DFT results

crystal & case & method & remark & result \\
\hline
SiH₄ adsorbed on H-terminated Si(110), with one H on each top Si atom & molecular adsorption, coverage 0.80 nm⁻² & CCSD(T)-corrected RPA+rSE//r2SCAN+rVV10 & not checked against measurements & binding energy to the surface (negative if bound) -0.15 eV \\
OsO₄ on hydroxylated α-cristobalite SiO₂(101) with 4.9 Q3 silanols per nm² & molecular adsorption, coverage 0.61 nm⁻² & HSE06-D3//r2SCAN+rVV10 & the same calculation in r2SCAN+rVV10 missed its lab check & binding energy to the surface (negative if bound) -0.48 eV \\
acetic acid adsorbed on amorphous HfO2 with 6.7 OH per nm² & coverage 0.84 per nm², intact & RPA@PBEsol//r2SCAN+rVV10 & not checked against measurements; one small patch, and a learned potential made the glass & binding energy to the surface (negative if bound) -1.08 eV \\
Mo(N(CH3)2)4 adsorbed on Mo(110) precovered with 4.6 O per nm² & slab area 1.75 × 10⁻¹⁴ cm² per cell & r2SCAN+rVV10//rev-vdW-DF2 & the same calculation in rev-vdW-DF2 missed its lab check on clean surfaces & ΔE_ads (negative for stable adsorption) -4.01 eV \\
CuI adsorbed on Al-terminated θ-CuAl2(001) precovered with 10.9 Al per nm² & slab area 1.46 × 10⁻¹⁴ cm² per cell & r2SCAN+rVV10//rev-vdW-DF2 & the same calculation in rev-vdW-DF2 missed its lab check on clean surfaces; an adsorbed state may be short-lived; it may split as it lands & ΔE_ads (negative for stable adsorption) -4.13 eV; change in adsorption energy relative to the clean surface (positive = weaker binding) -0.62 eV \\
AlEt3 adsorbed on hydroxylated α-Al2O3(0001), with 15.3 bridging OH per nm² & coverage 0.73 per nm², intact & RPBE-D3//r2SCAN+rVV10 & not checked against measurements; counts from the monomer, though the vapour can be largely dimers & binding energy to the surface (negative if bound) -1.63 eV \\
MeOH adsorbed on fluorinated wurtzite ZnO(10-10), with 11.9 F per nm² & coverage 0.75 per nm², intact & rev-vdW-DF2//r2SCAN+rVV10 & not checked against measurements; the surface is metastable, as it has a lower form & binding energy to the surface (negative if bound) -0.87 eV \\
adsorbed BH₂OC(CH₃)(CHC(CH₃)(O)) on Ru(101̄5) & - & RPBE//rev-vdW-DF2 & the same calculation in rev-vdW-DF2 missed its lab check & ΔE_ads (negative for stable adsorption) -1.10 eV; formation energy ΔEf with respect to gaseous BH₃, H₂O, CH₄ and H₂ 3.55 eV \\
MoBr4 adsorbed on Mo/Si-terminated tetragonal MoSi2(110) & - & RPBE//rev-vdW-DF2 & the same calculation in rev-vdW-DF2 missed its lab check & ΔE_ads (negative for stable adsorption) -3.37 eV; E_form (ref. Mo(s), HBr(g), H₂(g)) -4.41 eV \\
pyridine adsorbed on hydroxylated β-Ga2O3(010), with 5.8 terminal OH and 5.8 bridging OH per nm² & molecular adsorption, coverage 0.73 nm⁻² & ωB97M-V//r2SCAN+rVV10 & not checked against measurements & binding energy to the surface (negative if bound) -1.39 eV \\
CO adsorbed on N/Ti-terminated TiN(100) & - & RPBE//rev-vdW-DF2 & the same calculation in rev-vdW-DF2 missed its lab check & ΔE_ads (negative for stable adsorption) -0.49 eV; E_f [CH₄(g)/H₂O(g)/H₂(g) reference] 2.23 eV \\
H₂S on β-Si₃N₄(0001) with 6.0 Si-H and 6.0 NH per nm² & molecular adsorption, coverage 0.67 nm⁻² & RPA+rSE@PBEsol//r2SCAN+rVV10 & not checked against measurements & binding energy to the surface (negative if bound) -0.25 eV \\